First-principles data

Formula	Space group	Functional	Result
half-Heusler SnIrNb	-	r²SCAN	theoretical least direct gap 1.35 eV; theoretical band gap with spin-orbit coupling 0.82 eV
CeAgKCl6	P-31c, no. 163	r²SCAN+SOC	r2SCAN gap with the coupling 0.67 eV
HfTiGe	I4/mmm	r²SCAN	volume 18 Å³/atom
Al2Pd	Fm-3m, no. 225	r²SCAN	energy of formation -0.6 eV/atom